Calculated properties

We ran PBEsol on Ba2SrIn3Sn3H3 in R3 and found that its hole conductivity effective mass (directional harmonic mean) is 0.083 m₀ and its BaInSnH–SrInSnH mixing energy (P3m1 endmembers as reference) is 0.178 meV/atom.
We ran PET-OMat-S (machine-learned potential) on tetragonal Ca2AgGaSe4 in I-42m and found that its bulk modulus B is 38 GPa.
We ran PET-OMat-S (machine-learned potential) on an indium dopant on a gallium site in trigonal Ti2Ru3Ga in P-3m1 (1 in 6) and found that its substitution energy is 1.16 eV.
When the (101) surface of tetragonal Ni5Cu in P4/mmm (9.6 Å film) is calculated with MEAM (force field), the surface energy γ is 1.84 J m⁻².
When the (101) surface of Ca3La4 in I4/mmm (7.4 Å film) is calculated with BLYP, the surface energy γ is 0.61 J m⁻².
When a neutral Al-on-Cu antisite in Pt4Cu2Al9 in P-1 (30-atom cell) is calculated with HSE06, the density of states within about 0.4 eV of the Fermi energy is 0.185 states/eV per atom.
When Sn substituting for As in Si3As4 in P-43m (1 in 16) is calculated with r²SCAN, the a is 5.360 Å, the average nearest-neighbor distance at the 3-coordinate dopant site is 2.606 Å and the change in average atomic volume is 1.843 %.
We ran PBEsol on Ir substituting for Si in Y5Si3 in P63/mcm (1 in 12) and found that its density of states within about 0.4 eV of the Fermi energy is 0.719 states/eV per atom.
When a nickel dopant on a rhodium site in orthorhombic RhAsS in Pca2_1 (1 in 8) is calculated with PBEsol (remark: doubtful: the moment doesn't fit the electron count, so bands are partly filled on this k-mesh), the net μ_spin per cell is 0.627 μB and the highest spin moment of any atom is 0.231 μB.
We ran PBEsol+D3(BJ) on a two-dimensional structure of monoclinic MgSb2F8 in C2/m (2 layers) (remark: doubtful) and found that its average electron effective mass is 2.90 m₀.
When trigonal Pd9Sn2Pb in P-3m1 is calculated with AM05, the volume is 15.9 Å^3/atom.
We ran r²SCAN on a lithium dopant on a sodium site in cubic NaO3Cl (1 in 8) and found that its a is 6.490 Å, its average nearest-neighbor distance at the 6-coordinate dopant site is 2.271 Å and its change in average atomic volume is -2.232 %.
When Au5In in R32 is calculated with r²SCAN, the ρ is 16.77 g cm⁻³, the mean nearest-neighbour distance is 2.902 Å, the a is 5.043 Å, the c-axis length is 14.83 Å and the average nearest-neighbor distance around Au (CN = 12) is 2.950 Å.
We ran HSE06 on the neutral lutetium vacancy in tetragonal LuSi2NbO8 in I-4 (60-atom cell) and found that its calculated largest gap near E_F is 2.656 eV, its calculated energy separation between the highest filled and lowest empty states is 0.242 eV, its net μ_spin per cell is 3 μB and its highest spin moment of any atom is 0.373 μB.
We ran MACE-MPA-0 (machine-learned potential) on HfTiCu3 in P4/nmm (remark: without LO-TO splitting) and found that its highest Γ-point phonon frequency is 269 cm-1.
We ran HSE06 on the (101) surface of rutile IrO2 (12.9 Å film) and found that its E_vac − E_F is 5.45 eV.